Relaxed structures from a DFT study of C on O's site in a stack of amorphous HfO2 and amorphous SiO2 between TiN(001) electrodes with 1.7 more O per nm²

They can include metastable forms and reference structures, such as a clean host or a free molecule. Learned potentials proposed many of the starting structures, and made any amorphous part.

A periodic cell (CHf35N65O121Si24Ti65), relaxed in r2SCAN:
311
Lattice="10.79 0 0 0 10.79 0 -0.2897 2.055 31.5144" pbc="T T T"
N 6.411 0.304 0.046
N 3.959 1.958 0.047
N 5.563 4.431 0.021
N 0.59 7.734 0.014
N 8.882 9.416 0.037
N 2.274 10.232 0.031
N 8.081 2.748 0.104
Ti 3.511 4.028 0.14
N 9.727 5.288 0.074
Ti 1.03 5.709 0.138
Ti 5.141 6.504 0.143
N 7.215 6.891 0.075
Ti 2.675 8.154 0.142
N 4.711 8.561 0.067
Ti 4.334 10.637 0.072
Ti 5.989 2.345 0.16
Ti 6.445 0.277 2.145
N 8.502 0.7 2.098
Ti 10.572 1.114 2.066
N 1.839 1.531 2.072
Ti 3.887 1.927 2.127
N 6.006 2.355 2.122
Ti 8.139 2.766 2.122
N 10.155 3.192 2.087
Ti 1.399 3.555 2.127
N 3.504 4.018 2.12
N 7.659 4.84 2.104
Ti 9.695 5.266 2.117
N 1.004 5.68 2.111
Ti 3.081 6.091 2.126
N 5.17 6.513 2.125
Ti 7.276 6.935 2.13
N 9.312 7.345 2.098
Ti 0.54 7.776 2.137
N 2.661 8.176 2.112
N 6.835 9 2.091
Ti 8.901 9.424 2.111
N 0.177 9.84 2.068
Ti 2.231 10.288 2.121
N 4.34 10.66 2.109
Ti 5.621 4.442 2.158
Ti 4.776 8.599 2.151
N 6.423 0.282 4.238
N 10.566 1.123 4.225
N 3.914 1.95 4.24
Ti 6.007 2.355 4.22
N 8.08 2.774 4.239
N 1.424 3.609 4.23
Ti 3.497 4.031 4.222
N 5.587 4.438 4.241
N 9.728 5.269 4.233
Ti 1.019 5.697 4.204
Ti 5.157 6.517 4.229
N 7.248 6.926 4.248
N 0.599 7.767 4.229
Ti 2.673 8.171 4.23
N 4.762 8.589 4.244
Ti 6.844 9.009 4.228
N 8.907 9.418 4.226
Ti 0.182 9.837 4.224
N 2.257 10.257 4.23
Ti 4.34 10.668 4.224
Ti 8.497 0.709 4.293
Ti 1.842 1.536 4.274
Ti 10.142 3.19 4.28
Ti 7.667 4.843 4.272
N 3.088 6.105 4.254
Ti 9.318 7.339 4.283
N 5.999 2.36 6.335
Ti 1.404 3.63 6.338
N 3.495 4.041 6.332
Ti 5.58 4.457 6.322
Ti 9.734 5.28 6.338
N 5.172 6.521 6.344
Ti 0.603 7.776 6.326
Ti 4.778 8.586 6.335
Ti 8.912 9.404 6.337
Ti 2.262 10.256 6.334
Ti 6.428 11.048 6.328
N 8.496 0.699 6.365
Ti 10.576 1.103 6.369
N 1.839 1.547 6.359
Ti 3.909 1.975 6.383
Ti 8.069 2.784 6.359
N 10.139 3.194 6.391
N 7.658 4.852 6.378
N 1.014 5.703 6.364
Ti 3.102 6.108 6.398
Ti 7.24 6.93 6.379
N 9.325 7.341 6.392
N 2.687 8.186 6.359
N 6.844 9.001 6.402
N 0.196 9.837 6.379
N 4.343 10.668 6.36
Ti 8.477 0.656 8.422
Ti 1.796 1.565 8.409
Ti 6.002 2.366 8.419
N 1.395 3.661 8.432
Ti 3.466 4.101 8.394
N 5.558 4.449 8.36
N 9.741 5.263 8.423
Ti 5.175 6.539 8.429
N 0.613 7.773 8.439
N 4.791 8.617 8.422
N 8.942 9.405 8.414
N 2.295 10.274 8.417
Ti 4.367 10.603 8.385
N 6.405 11.059 8.437
N 3.901 1.965 8.476
Ti 10.146 3.261 8.455
Ti 7.646 4.794 8.477
Ti 0.986 5.736 8.484
Ti 9.372 7.335 8.489
Ti 2.688 8.214 8.477
Ti 0.228 9.775 8.509
N 10.575 1.104 8.551
N 8.067 2.763 8.569
N 3.103 6.135 8.598
N 7.253 6.919 8.552
Ti 6.854 9.066 8.601
O 5.92 2.464 10.374
O 8.52 11.446 10.422
O 7.603 4.773 10.473
O 5.209 6.493 10.498
O 2.829 8.158 10.492
O 0.515 9.907 10.474
O 1.714 1.936 10.554
Hf 3.888 2.103 10.609
O 10.125 3.074 10.629
O 3.171 4.095 10.572
O 1.074 5.848 10.608
O 9.257 7.11 10.553
O 7.135 8.908 10.582
Hf 7.207 6.784 10.79
Hf 3.288 6.219 10.895
Hf 10.615 0.996 10.99
Hf 7.837 2.727 11.011
O 3.914 10.878 11.068
Hf 1.081 3.939 11.43
Hf 2.254 9.756 11.664
Hf 7.87 10.207 12.041
Hf 10.487 7.046 12.087
O 6.804 1.209 12.443
O 4.264 2.299 12.541
O 1.016 11.181 12.534
O 9.321 1.287 12.561
O 9.414 8.94 12.631
O 10.55 5.028 12.668
O 2.579 5.444 12.739
O 1.396 8.064 12.666
O 7.947 3.586 12.847
O 7.162 6.732 12.863
O 6.09 9.591 12.946
O 5.107 4.651 13.003
O 1.608 2.962 13.261
O 4.218 7.566 13.323
Hf 4.884 11.296 13.258
O 3.089 10.338 13.59
Hf 3.516 3.779 13.761
Hf 6.797 4.899 13.86
Hf 8.046 1.841 14.091
O 10.03 6.997 14.136
Hf 2.493 7.122 14.094
Hf 5.984 7.957 14.146
Hf 1.714 1.048 14.31
O 8.215 10.492 14.334
O 3.615 1.832 14.747
Hf 10.315 4.953 14.697
Hf 9.656 9.02 14.691
O 5.942 11.589 14.944
O 9.64 3.014 14.983
O 6.633 3.217 15.125
O 1.434 5.658 15.124
O 0.065 10.739 15.053
O 5.831 6.198 15.155
O 1.833 8.526 15.449
O 8.34 5.195 15.515
O 7.84 8.308 15.523
O 4.049 4.106 15.705
O 5.228 9.12 15.71
O 8.152 1.498 16.171
O 1.276 2.024 16.183
Hf 7.058 10.316 16.217
Hf 4.95 2.162 16.279
O 3.364 6.918 16.302
Hf 10.192 1.17 16.607
O 10.271 8.11 16.6
Hf 3.443 9.188 16.629
Hf 8.057 3.518 16.797
O 10.447 5.54 16.83
Hf 4.88 5.626 16.82
Hf 1.218 6.912 16.845
O 3.241 11.104 16.793
Hf 8.566 6.82 17.118
O 8.974 10.307 17.229
O 6.07 3.878 17.472
O 6.028 11.614 17.486
O 6.518 6.738 17.553
O 9.839 2.898 17.651
Hf 2.132 1.653 18.036
O 4.019 2.556 18.138
O 6.76 9.346 18.08
O 0.489 11.187 18.148
O 1.563 8.596 18.163
O 8.458 4.926 18.321
Hf 10.213 9.217 18.453
Hf -0.097 4.425 18.622
O 1.494 5.848 18.583
O 4.083 8.977 18.596
O 4.317 6.241 18.673
O 7.518 2.123 19.031
O 1.415 3.243 19.012
Hf 5.76 7.836 19.047
C 9.008 7.543 19.058
Hf 5.795 3.03 19.295
Hf 7.078 10.945 19.263
Hf 2.453 9.163 19.885
O 2.732 11.323 19.861
O 8.977 10.413 20.012
Hf 2.842 5.685 20.07
O 5.363 11.956 20.122
Hf 8.335 5.924 20.2
O 0.453 9.356 20.437
O 6.905 4.172 20.643
O 4.45 4.456 20.587
O 10.058 4.697 20.602
O 6.194 6.557 20.608
O 6.332 9.346 20.59
O 2.996 7.517 20.74
Si 3.951 11.666 20.872
Si 9.972 10.025 21.246
Si 5.763 5.132 21.296
O 1.631 5.124 21.554
O 4.131 10.189 21.581
O 3.774 2.079 21.936
Si 0.222 4.502 21.977
Si 5.698 9.766 22.006
O 10.529 11.302 22.032
O 8.276 6.237 22.138
O 9.281 9.038 22.329
O 0.395 2.945 22.353
O 6.495 11.093 22.513
O 5.637 5.115 22.892
Si 0.441 1.52 23.062
O 5.634 8.698 23.206
O 10.291 5.141 23.278
O 1.979 11.845 23.34
Si 3.366 1.847 23.519
O 6.553 2.756 23.523
Si 8.863 5.872 23.565
O 0.648 8.438 23.641
Si 9.817 8.61 23.808
Si 6.213 12.002 23.844
O 3.193 9.164 24.029
Si 6.368 4.275 24.088
O 4.614 11.813 24.156
O 7.808 4.941 24.395
O 9.136 7.261 24.355
O 3.177 3.153 24.451
Si 4.625 8.533 24.46
O 10.53 12.197 24.514
Si 1.769 8.856 24.734
O 4.351 6.976 24.802
O 9.561 9.783 24.887
O 7.097 11.448 25.04
O 5.391 4.216 25.383
O 1.268 10.182 25.494
Si -0.198 10.884 25.486
Si 3.841 3.884 25.759
O 1.982 7.638 25.785
O 5.152 9.171 25.858
O 2.972 5.209 26.075
Si 3.314 6.76 26.054
Si 7.172 11.572 26.657
O 7.886 2.199 26.957
O 10.268 11.303 26.982
O 3.758 3.092 27.152
O 7.88 10.205 27.152
O 5.642 11.723 27.187
O 4.034 7.346 27.397
Si 4.939 8.705 27.424
O 8.239 4.806 27.591
O 8.698 7.498 27.61
O 1.714 12.41 27.66
O 10.201 2.995 27.814
Si 8.602 3.258 27.96
Si 0.132 12.348 28.033
Si 7.925 8.878 28.101
O 6.34 8.459 28.152
O 4.19 9.876 28.288
Si 2.843 2.53 28.37
Si 8.562 6.122 28.519
Si 5.017 11.264 28.606
O 3.947 12.38 29.214
O 2.113 3.513 29.402
O 9.829 5.65 29.437
O 8.119 2.916 29.465
O 8.689 9.29 29.465
O -0.078 11.816 29.519
O 7.371 6.501 29.559
O 6.253 11.057 29.585
Ti 8.174 2.785 31.278
Ti 1.64 3.591 31.258
Ti 9.923 5.285 31.256
Ti 8.978 9.366 31.265
Ti 7.318 6.859 31.362
Ti 6.535 11.076 31.434
Ti -0.106 11.855 31.353
N 10.299 3.208 31.51
N 1.162 5.657 31.496
N 2.798 8.15 31.492

A periodic cell (CHf35N65O121Si24Ti65), relaxed in r2SCAN:
311
Lattice="10.79 0 0 0 10.79 0 -0.2897 2.055 31.5144" pbc="T T T"
N 6.377 0.293 0.043
N 3.924 1.943 0.045
N 5.528 4.417 0.016
N 0.559 7.722 0.006
N 8.854 9.411 0.034
N 2.236 10.223 0.033
N 8.05 2.739 0.1
Ti 3.479 4.015 0.137
N 9.694 5.274 0.07
Ti 0.996 5.692 0.131
Ti 5.109 6.492 0.138
N 7.179 6.879 0.066
Ti 2.638 8.141 0.137
N 4.678 8.551 0.055
Ti 4.304 10.629 0.072
Ti 5.954 2.329 0.161
Ti 6.407 0.264 2.14
N 8.467 0.688 2.096
Ti 10.54 1.099 2.074
N 1.804 1.515 2.077
Ti 3.854 1.906 2.127
N 5.97 2.339 2.123
Ti 8.102 2.748 2.113
N 10.12 3.175 2.08
Ti 1.364 3.538 2.124
N 3.469 4.002 2.113
N 7.624 4.825 2.099
Ti 9.659 5.247 2.118
N 0.97 5.665 2.101
Ti 3.047 6.079 2.118
N 5.135 6.498 2.114
Ti 7.238 6.921 2.116
N 9.277 7.332 2.085
Ti 0.512 7.772 2.132
N 2.626 8.164 2.11
Ti 4.735 8.589 2.147
N 6.802 8.986 2.089
Ti 8.867 9.411 2.107
N 0.144 9.826 2.069
Ti 2.199 10.272 2.108
N 4.304 10.646 2.114
Ti 5.589 4.425 2.156
N 10.53 1.106 4.229
N 3.877 1.931 4.25
Ti 5.966 2.333 4.215
N 8.041 2.758 4.241
N 1.387 3.587 4.222
Ti 3.459 4.005 4.215
N 5.55 4.42 4.233
N 9.691 5.251 4.221
Ti 0.986 5.676 4.202
N 3.053 6.084 4.241
Ti 5.123 6.499 4.209
N 7.213 6.909 4.237
N 0.563 7.751 4.218
Ti 2.634 8.159 4.224
N 4.726 8.574 4.237
Ti 6.81 8.996 4.224
N 8.871 9.404 4.214
Ti 0.149 9.829 4.245
Ti 4.301 10.653 4.238
N 6.387 11.056 4.239
Ti 8.456 0.692 4.289
Ti 1.813 1.515 4.286
Ti 10.107 3.168 4.271
Ti 7.629 4.827 4.263
Ti 9.282 7.326 4.26
N 2.222 10.241 4.251
N 5.958 2.339 6.337
Ti 1.363 3.598 6.332
N 3.458 4.013 6.317
Ti 5.549 4.426 6.307
Ti 9.686 5.256 6.311
N 0.976 5.677 6.339
N 5.138 6.498 6.317
Ti 0.569 7.755 6.311
N 2.651 8.165 6.333
Ti 4.743 8.569 6.32
Ti 8.882 9.396 6.321
Ti 6.386 11.04 6.337
N 8.454 0.685 6.37
Ti 10.532 1.094 6.364
N 1.801 1.522 6.373
Ti 3.876 1.944 6.405
Ti 8.023 2.768 6.381
N 10.097 3.174 6.381
N 7.618 4.832 6.359
Ti 3.076 6.09 6.385
Ti 7.197 6.905 6.379
N 9.287 7.324 6.367
N 6.81 8.987 6.384
N 0.155 9.822 6.369
Ti 2.224 10.233 6.398
N 4.306 10.646 6.361
Ti 8.424 0.647 8.432
Ti 1.751 1.574 8.428
Ti 5.937 2.351 8.418
Ti 10.106 3.231 8.43
N 1.351 3.63 8.442
Ti 3.444 4.034 8.364
N 5.524 4.425 8.36
Ti 7.607 4.788 8.443
N 9.697 5.245 8.401
Ti 0.924 5.7 8.424
Ti 5.162 6.512 8.387
Ti 9.34 7.316 8.45
N 0.577 7.752 8.422
Ti 2.661 8.161 8.408
N 4.768 8.585 8.393
N 8.891 9.393 8.403
Ti 4.373 10.579 8.373
N 10.529 1.105 8.546
N 3.858 1.925 8.523
N 3.067 6.09 8.512
N 7.226 6.906 8.532
Ti 6.842 9.044 8.534
Ti 0.123 9.761 8.452
N 6.371 11.049 8.461
N 8.019 2.749 8.598
N 2.268 10.234 8.697
O 2.909 8.081 10.433
O 8.507 0.687 10.479
O 5.843 2.477 10.465
O 7.578 4.774 10.49
O 5.192 6.465 10.52
O 9.232 7.121 10.519
O 0.192 9.895 10.465
O 1.671 1.913 10.577
O 3.131 4.025 10.554
O 1.015 5.816 10.551
O 7.149 8.915 10.611
Hf 3.862 2.097 10.664
O 10.088 3.058 10.654
Hf 3.262 6.118 10.664
Hf 7.179 6.805 10.714
Hf 7.785 2.772 10.918
Hf 2.16 9.804 11.018
Hf 10.594 1.006 11.058
O 3.973 10.846 11.223
Hf 1.019 3.946 11.365
Hf 10.476 7.066 12.011
Hf 7.919 10.155 12.043
O 1.364 8.188 12.358
O 6.816 1.159 12.494
O 1.315 11.099 12.472
O 10.514 5.051 12.617
O 2.674 5.536 12.607
O 9.447 1.147 12.685
O 3.873 2.164 12.717
O 8.012 3.493 12.831
O 7.149 6.685 12.824
O 9.391 8.821 12.751
O 6.114 9.527 12.96
O 5.123 4.466 13.098
Hf 4.931 11.214 13.2
O 1.417 3.146 13.411
Hf 6.863 4.853 13.78
Hf 2.251 7.175 13.834
Hf 3.407 3.922 13.902
O 4.099 7.774 13.929
Hf 8.078 1.783 14.092
O 10.532 6.987 14.176
Hf 6.08 7.901 14.167
O 3.338 10.385 14.248
Hf 1.827 1.083 14.262
O 8.279 10.473 14.354
Hf 10.653 4.733 14.633
Hf 9.896 8.988 14.753
O 1.825 5.497 14.991
O 0.224 10.76 14.963
O 5.965 11.609 14.986
O 3.552 2.067 15.052
O 9.699 2.923 15.058
O 6.795 3.257 15.144
O 6.042 6.139 15.183
O 7.973 8.218 15.395
O 1.654 8.393 15.383
O 8.608 5.215 15.486
O 4.226 4.218 15.759
O 5.543 9.068 15.805
Hf 3.524 9.205 16.018
O 1.294 2.012 16.203
Hf 5.127 2.321 16.213
Hf 7.219 10.257 16.175
O 8.162 1.479 16.263
Hf 10.251 1.16 16.539
O 3.425 7.077 16.546
O 0.132 5.125 16.721
Hf 8.231 3.573 16.762
Hf 4.898 5.742 16.846
Hf 1.362 6.791 16.829
O 10.264 7.778 16.771
O 9.267 10.083 16.818
Hf 8.401 6.841 16.913
O 3.137 10.815 16.977
O 6.245 3.892 17.503
O 6.463 6.85 17.524
O 6.225 11.18 17.656
O 9.837 2.793 17.767
Hf 2.244 1.547 17.969
O 4.179 2.448 18.049
O 0.486 11.127 18.112
O 8.699 5.126 18.232
O 1.477 8.491 18.168
O 7.454 8.997 18.401
Hf 10.317 9.235 18.393
Hf 0.073 4.303 18.61
O 4.228 8.954 18.64
O 1.518 5.879 18.697
O 4.441 6.078 18.782
O 1.588 3.17 19.009
C 8.406 7.902 18.971
O 7.483 2.142 19.213
Hf 5.781 7.837 19.161
Hf 5.787 3.103 19.33
Hf 7.095 10.997 19.421
Hf 2.558 9.147 19.715
O 9.072 10.499 19.948
O 2.729 11.311 19.864
Hf 2.897 5.686 20.141
Hf 8.317 6.031 20.147
O 5.324 12.031 20.167
O 0.453 9.292 20.361
O 10.138 4.867 20.54
O 7 4.377 20.553
O 6.312 9.399 20.643
O 4.527 4.405 20.696
O 3.02 7.536 20.715
O 6.133 6.655 20.761
Si 3.914 11.694 20.902
Si 10.048 10.053 21.187
Si 5.808 5.18 21.357
O 1.703 5.076 21.611
O 4.123 10.245 21.642
O 3.706 2.121 21.942
Si 0.234 4.559 21.956
O -0.117 11.294 21.974
O 8.329 6.259 22.08
Si 5.673 9.824 22.059
O 0.261 2.981 22.293
O 9.298 9.103 22.27
O 6.508 11.145 22.525
O 5.71 5.131 22.945
Si 0.42 1.576 23.041
O 10.335 5.23 23.256
O 5.633 8.756 23.254
O 1.949 11.984 23.43
Si 3.367 1.929 23.54
Si 8.891 5.92 23.538
O 6.593 2.786 23.576
O 0.633 8.473 23.623
Si 9.805 8.67 23.762
Si 6.218 12.035 23.873
O 3.176 9.212 24.044
Si 6.422 4.3 24.154
O 4.612 11.87 24.151
O 9.1 7.328 24.297
O 7.872 4.973 24.387
O 3.245 3.252 24.452
Si 4.603 8.582 24.491
O 10.442 12.225 24.454
Si 1.743 8.897 24.727
O 4.328 7.022 24.816
O 9.523 9.824 24.849
O 7.077 11.441 25.061
O 5.441 4.273 25.444
O 1.223 10.228 25.462
Si 10.547 10.93 25.451
Si 3.876 3.943 25.794
O 1.952 7.676 25.778
O 5.122 9.214 25.889
O 2.982 5.251 26.105
Si 3.288 6.808 26.068
Si 7.154 11.578 26.68
O 10.24 11.354 26.946
O 7.868 2.209 26.954
O 3.756 3.122 27.165
O 7.865 10.21 27.167
O 5.621 11.739 27.198
O 3.994 7.39 27.416
Si 4.91 8.739 27.453
O 8.206 4.81 27.585
O 8.661 7.499 27.609
O 1.697 12.44 27.643
O 10.178 3.017 27.822
Si 8.577 3.267 27.968
Si 0.114 12.37 28.024
Si 7.902 8.882 28.117
O 6.312 8.478 28.17
O 4.159 9.907 28.311
Si 2.822 2.554 28.373
Si 8.528 6.123 28.521
Si 4.997 11.29 28.622
O 3.924 12.406 29.22
O 2.078 3.528 29.4
O 9.794 5.645 29.436
O 8.086 2.913 29.464
O 8.672 9.285 29.474
O -0.095 11.809 29.498
O 7.333 6.497 29.554
O 6.241 11.071 29.584
Ti 8.143 2.771 31.281
Ti 1.603 3.582 31.265
Ti 9.883 5.272 31.259
Ti 8.951 9.353 31.282
Ti -0.141 11.851 31.338
Ti 7.283 6.848 31.36
Ti 6.501 11.066 31.441
N 10.266 3.19 31.503
N 1.126 5.644 31.499
N 2.762 8.135 31.485

A periodic cell (CHf35N65O121Si24Ti65), relaxed in r2SCAN:
311
Lattice="10.79 0 0 0 10.79 0 -0.2897 2.055 31.5144" pbc="T T T"
N 6.411 0.3 0.047
N 10.589 1.15 -0.001
N 5.562 4.427 0.022
N 0.589 7.73 0.018
N 8.881 9.413 0.04
N 2.274 10.23 0.033
N 3.957 1.955 0.051
N 8.079 2.745 0.106
Ti 3.509 4.025 0.143
N 9.726 5.285 0.078
Ti 1.028 5.706 0.141
Ti 5.14 6.501 0.145
N 7.214 6.888 0.077
Ti 2.673 8.15 0.144
N 4.71 8.557 0.068
Ti 4.334 10.632 0.074
Ti 5.988 2.342 0.162
Ti 6.442 0.273 2.147
N 8.5 0.697 2.1
Ti 10.57 1.111 2.068
N 1.837 1.528 2.075
Ti 3.884 1.924 2.13
N 6.003 2.351 2.123
Ti 8.137 2.763 2.124
N 10.153 3.189 2.089
Ti 1.398 3.551 2.13
N 3.502 4.015 2.123
N 7.656 4.836 2.107
Ti 9.692 5.263 2.12
N 1.002 5.676 2.114
Ti 3.079 6.088 2.129
N 5.168 6.509 2.127
Ti 7.273 6.931 2.132
N 9.309 7.341 2.101
Ti 0.538 7.773 2.141
N 2.659 8.173 2.115
N 6.833 8.996 2.093
Ti 8.898 9.421 2.114
N 0.175 9.837 2.071
Ti 2.23 10.286 2.123
N 4.339 10.657 2.111
Ti 5.619 4.439 2.16
Ti 4.774 8.595 2.153
N 6.419 0.278 4.24
N 10.563 1.119 4.228
N 3.91 1.947 4.243
Ti 6.003 2.352 4.223
N 8.076 2.771 4.241
N 1.42 3.606 4.233
Ti 3.493 4.028 4.225
N 5.582 4.435 4.243
N 9.724 5.265 4.236
Ti 1.016 5.694 4.208
Ti 5.152 6.513 4.231
N 0.595 7.764 4.232
Ti 2.669 8.167 4.233
N 4.758 8.586 4.246
Ti 6.84 9.005 4.231
N 8.903 9.414 4.228
Ti 0.178 9.834 4.225
N 2.254 10.253 4.232
Ti 4.337 10.665 4.226
Ti 8.493 0.706 4.295
Ti 1.838 1.532 4.278
Ti 10.138 3.186 4.282
Ti 7.663 4.84 4.274
N 3.084 6.101 4.258
N 7.244 6.922 4.25
Ti 9.314 7.335 4.285
N 5.994 2.357 6.337
Ti 1.399 3.627 6.341
N 3.489 4.037 6.335
Ti 5.574 4.454 6.325
Ti 9.729 5.276 6.34
N 5.166 6.518 6.347
Ti 0.598 7.772 6.329
Ti 4.772 8.582 6.338
Ti 8.907 9.4 6.339
Ti 2.256 10.253 6.336
Ti 6.423 11.045 6.33
N 8.49 0.695 6.366
Ti 10.571 1.099 6.372
N 1.834 1.543 6.362
Ti 3.904 1.972 6.386
Ti 8.063 2.781 6.361
N 10.133 3.19 6.394
N 7.652 4.848 6.38
N 1.009 5.7 6.368
Ti 3.097 6.105 6.404
Ti 7.234 6.926 6.381
N 9.319 7.337 6.395
N 2.681 8.182 6.363
N 6.838 8.997 6.404
N 0.19 9.833 6.381
N 4.338 10.664 6.362
Ti 8.47 0.653 8.421
Ti 1.789 1.561 8.41
Ti 5.995 2.362 8.421
N 1.389 3.658 8.435
Ti 3.459 4.1 8.398
N 5.551 4.446 8.362
N 9.735 5.259 8.425
Ti 5.166 6.535 8.433
N 0.606 7.77 8.442
N 4.784 8.613 8.426
N 8.936 9.401 8.416
N 2.29 10.27 8.419
Ti 4.361 10.6 8.386
N 6.398 11.055 8.438
N 3.893 1.962 8.48
Ti 10.14 3.258 8.458
Ti 7.639 4.791 8.479
Ti 0.98 5.733 8.486
Ti 9.366 7.33 8.493
Ti 2.682 8.21 8.482
Ti 0.221 9.77 8.512
N 10.568 1.1 8.553
N 8.06 2.759 8.57
N 3.095 6.132 8.606
N 7.245 6.914 8.555
Ti 6.846 9.061 8.602
O 5.91 2.461 10.374
O 8.51 11.442 10.418
O 7.595 4.768 10.473
O 5.2 6.488 10.505
O 2.818 8.157 10.5
O 0.509 9.904 10.474
O 1.704 1.929 10.56
Hf 3.875 2.105 10.612
O 10.116 3.073 10.63
O 3.159 4.094 10.582
O 1.062 5.847 10.619
O 9.248 7.101 10.555
O 7.124 8.902 10.582
Hf 7.198 6.777 10.794
Hf 3.28 6.22 10.907
Hf 10.605 0.993 10.987
Hf 7.825 2.723 11.014
O 3.9 10.879 11.081
Hf 1.066 3.938 11.438
Hf 2.238 9.752 11.673
Hf 7.852 10.208 12.034
Hf 10.476 7.032 12.089
O 6.797 1.209 12.441
O 4.268 2.307 12.54
O 0.986 11.167 12.545
O 9.31 1.291 12.551
O 9.399 8.939 12.614
O 10.538 5.024 12.682
O 1.377 8.06 12.678
O 7.928 3.591 12.849
O 2.563 5.442 12.752
O 7.149 6.728 12.869
O 6.072 9.592 12.937
O 5.099 4.656 13.021
Hf 4.865 11.296 13.248
O 1.6 2.951 13.256
O 4.193 7.561 13.301
O 3.067 10.342 13.596
Hf 3.505 3.778 13.762
Hf 6.787 4.895 13.886
Hf 8.057 1.852 14.086
O 10.005 6.996 14.141
Hf 2.476 7.119 14.107
Hf 5.952 7.953 14.126
Hf 1.685 1.052 14.314
O 8.199 10.489 14.328
O 3.585 1.832 14.737
Hf 10.291 4.946 14.718
Hf 9.639 9.014 14.664
O 9.671 3 14.94
O 5.914 11.593 14.932
O 6.622 3.213 15.149
O 1.41 5.669 15.139
O 0.021 10.738 15.081
O 5.814 6.21 15.159
O 8.323 5.176 15.543
O 7.833 8.329 15.535
O 1.812 8.541 15.453
O 4.029 4.106 15.709
O 5.201 9.125 15.684
O 8.163 1.494 16.143
O 1.268 2.011 16.2
Hf 7.023 10.324 16.19
Hf 4.908 2.151 16.28
O 3.344 6.933 16.299
Hf 10.18 1.178 16.631
O 10.233 8.175 16.621
Hf 3.432 9.2 16.633
Hf 4.858 5.635 16.823
O 10.421 5.59 16.84
O 3.254 11.122 16.8
Hf 8.002 3.49 16.852
Hf 1.19 6.95 16.853
Hf 8.545 6.835 17.123
O 8.856 10.413 17.429
O 6.032 3.905 17.489
O 6.025 11.635 17.454
O 9.843 2.93 17.622
O 6.501 6.738 17.553
O 6.683 9.348 18.043
Hf 2.123 1.654 18.058
O 4.007 2.555 18.159
O 1.546 8.609 18.175
O 0.483 11.185 18.165
O 8.454 4.936 18.337
Hf 10.183 9.234 18.5
Hf -0.109 4.448 18.62
O 1.482 5.861 18.581
O 4.064 8.969 18.596
O 4.303 6.248 18.675
O 7.529 2.166 18.931
O 1.397 3.25 19.01
C 8.962 7.567 19.07
Hf 5.755 7.84 19.051
Hf 7.166 10.938 19.184
Hf 5.785 3.024 19.297
Hf 2.453 9.161 19.893
O 2.758 11.317 19.864
Hf 2.837 5.685 20.067
O 8.998 10.439 20.076
O 5.416 11.937 20.095
Hf 8.32 5.932 20.213
O 0.45 9.338 20.458
O 6.901 4.158 20.649
O 4.446 4.456 20.586
O 10.056 4.71 20.603
O 6.19 6.547 20.613
O 6.389 9.349 20.564
O 2.991 7.513 20.747
Si 4.004 11.648 20.85
Si 5.76 5.121 21.301
Si 9.991 10.019 21.292
O 1.636 5.11 21.554
O 4.181 10.174 21.56
O 3.83 2.062 21.917
Si 0.224 4.502 21.976
Si 5.754 9.763 21.982
O 10.577 11.278 22.076
O 8.283 6.247 22.151
O 0.375 2.942 22.352
O 9.288 9.031 22.362
O 6.534 11.092 22.507
O 5.646 5.101 22.898
Si 0.47 1.53 23.082
O 5.669 8.697 23.187
O 10.305 5.151 23.279
O 2.014 11.873 23.339
Si 3.413 1.852 23.502
O 6.58 2.752 23.527
Si 8.877 5.876 23.574
O 0.668 8.434 23.648
Si 9.839 8.604 23.834
Si 6.245 11.995 23.839
O 3.219 9.163 24.008
Si 6.39 4.269 24.092
O 4.646 11.807 24.149
O 3.229 3.165 24.427
O 7.827 4.938 24.399
O 9.155 7.256 24.378
Si 4.656 8.536 24.438
O -0.223 12.205 24.537
Si 1.801 8.859 24.726
O 4.38 6.979 24.784
O 9.594 9.781 24.908
O 7.126 11.441 25.038
O 5.425 4.214 25.396
O 1.305 10.186 25.488
Si -0.162 10.884 25.498
Si 3.87 3.885 25.752
O 2.016 7.641 25.776
O 5.176 9.173 25.842
Si 3.347 6.761 26.038
O 3.001 5.211 26.061
Si 7.194 11.572 26.654
O 7.909 2.198 26.953
O 10.295 11.292 26.994
O 3.766 3.089 27.142
O 7.902 10.206 27.156
O 5.665 11.726 27.185
O 4.065 7.344 27.382
Si 4.96 8.709 27.408
O 8.253 4.805 27.593
O 8.715 7.497 27.616
O 1.727 12.407 27.667
O 10.216 2.993 27.822
Si 8.616 3.257 27.962
Si 0.146 12.346 28.042
O 6.357 8.462 28.143
Si 7.942 8.879 28.102
O 4.205 9.878 28.269
Si 2.858 2.53 28.367
Si 8.571 6.121 28.522
Si 5.031 11.264 28.599
O 3.962 12.381 29.209
O 2.128 3.514 29.4
O 9.835 5.647 29.444
O 8.125 2.912 29.464
O 8.697 9.289 29.471
O -0.07 11.816 29.527
O 7.377 6.5 29.559
O 6.259 11.051 29.587
Ti 8.172 2.781 31.278
Ti 1.642 3.588 31.253
Ti 9.923 5.281 31.262
Ti 8.978 9.363 31.27
Ti 7.317 6.856 31.361
Ti 6.535 11.071 31.435
Ti -0.106 11.853 31.36
N 1.162 5.653 31.5
N 2.796 8.147 31.494
